| crystal | symmetry | system | method | remark | result |
|---|---|---|---|---|---|
| PtTe2 | P-3m1 | -2% biaxial strain in the (0001) plane | LDA | doubtful: it relaxed to a cell whose proportions differ from the given one's by over 8% | density of states within about 0.2 eV of the Fermi level 0.456 states/eV per atom; mean Fermi velocity 5.645 10⁵ m/s; energy relative to the unstrained cell 10.90 meV/atom; mean in-plane stress, positive in tension -3.651 GPa |
| MgGaSbS | R3m | - | HSE06 | - | calculated smallest direct gap 1.653 eV |
| Cs4Pb4I3Cl9 | Pm | - | r²SCAN | - | shortest distance from Pb to its first shell of neighbours 2.714 Å; longest distance from Pb to its first shell of neighbours 3.440 Å |
| AlPtCoTi | I-4m2, No. 119 | - | PBEsol | - | elastic constant C13 172.3 GPa; elastic constant C33 299.4 GPa; elastic constant C44 90.90 GPa; Poisson's ratio (Hill average) 0.333; longitudinal speed of sound in a polycrystal 5.505 km/s; transverse speed of sound in a polycrystal 2.758 km/s |
| Zn4CdS2Se3 | I-4m2, No. 119 | - | HSE06 | - | volume 22.9 Å³/atom |
| C5FeSe5 | C2/c, No. 15 | - | HSE06 | - | mean electron mass 2.67 m_e |
| NbMoO5 | P4/nmm | - | mBEEF | - | density of states within about 0.4 eV of the Fermi level 0.344 states/eV per atom |
| Al2YLaO6 | Imm2, No. 44 | uniaxial strain ∥ [100]: +1.6% | r²SCAN | - | hole mass (harmonic mean over directions) 1.652 m_e; energy relative to the unstrained cell 2.716 meV/atom; uniaxial stress, positive in tension 5.363 GPa |
| CoNi3Pt4 | I4/mmm | - | WC | - | net moment 0.68 μB/atom |
| Ga3ZnCo4 | R-3m, No. 166 | - | r²SCAN | - | density of states within about 0.2 eV of the Fermi level 0.303 states/eV per atom |
| Sn2Ag2Ca3P4 | P-3m1, No. 164 | - | rev-vdW-DF2 | - | energy of formation -0.65 eV/atom |
| AcInOSe2 | P4/nmm | - | MACE-MPA-0 (machine-learned potential) | without LO-TO splitting | top optical phonon 432 cm-1 |
| FeCr3S4 | I-42m, No. 121 | same cell size and shape as Cu3FeS4 | HSE06 | - | net moment 1.75 μB/atom |
| YbMnIn5 | P4/mmm | - | HSE06 | 4f moments left out | net moment 0.53 μB/atom |
| In2Fe6N | Fm-3m, No. 225 | - | MACE-MPA-0 (machine-learned potential) | - | volume 12.5 Å³/atom |
| SnMo3SSe7 | Pm | - | rev-vdW-DF2 | - | energy of formation -0.44 eV/atom |
| Ni5Al4Ru | P3m1, No. 156 | same cell size and shape as RuCo4Ni5 | PBEsol | - | density of states within about 0.2 eV of the Fermi level 0.987 states/eV per atom; spin polarisation near the Fermi level -40.85 %; largest spin moment on one atom 0.596 μB |
| NiPtGe2 | P21/m | - | PBEsol | - | volume 14.3 Å³/atom |
| Sn2ZnCdK4 | C2/m, No. 12 | ordered C2/m structure with 33% unlike-atom pairs | vdW-DF-C09 | - | calculated band gap 0.16 eV |
| NiPd2Si2 | P3m1, No. 156 | - | RPA@PBEsol | doubtful: it includes the strain energy of another functional's geometry | energy of formation -0.07 eV/atom |
| BeRbP | P6_3/mmc, No. 194 | - | mBEEF | - | energy of formation -0.49 eV/atom |
| C10H8As3O6V | C2, No. 5 | - | r²SCAN+D3(BJ)-ATM | doubtful | hole mass (harmonic mean over directions) 4.229 m_e |
| rock-salt aluminium nitride | - | uniaxial strain ∥ [110]: -3% | LDA | - | hole mass (harmonic mean over directions) 0.607 m_e; energy relative to the unstrained cell 14.46 meV/atom; uniaxial stress, positive in tension -19.86 GPa |
| cubic double perovskite strontium aluminum niobate | - | - | LDA | - | energy of formation -3.43 eV/atom |